Formula; Method; Remark; Single-path hopping rate in the second most favourable direction at 25 °C [s⁻¹]; Single-path hopping rate in the second most favourable direction at 100 °C [s⁻¹]; Single-path hopping rate in the second most favourable direction at 250 °C [s⁻¹]; Single-path hopping rate in the second most favourable direction at 400 °C [s⁻¹]
single Pb adatom on uncoated InP(110); transition-state theory on PBEsol with r²SCAN+rVV10's prefactor; the same calculation in r2SCAN+rVV10 missed its lab check on barriers; 0.00015; 0.25; 1200; 120000
palladium adatom on tungsten (100); transition-state theory on r²SCAN+rVV10; "this method missed its lab check on barriers; the slab's magnetism may be an artefact"; 0.018; 12; 19000; 1.2e+06